DFT results

[PBEsol on HSE06 geometries] wurtzite GaN, Feᵢ center, defect charge +2, total spin 2, approximate point group Cs: net spin on all the Fe atoms = 3.12 electrons, net spin on all the Ga atoms = 0.11 electrons, net spin on all the N atoms = 0.77 electrons